First-principles data

1. ordered Ge0.5Si0.5O2 (space group P1), P1 chemical order, 50% hetero-pairs: optB86b-vdW (remark: doubtful: it includes the strain energy of another functional's geometry) total energy minus that of the C2 configuration in which 75% of pairs are unlike -16.33 meV atom⁻¹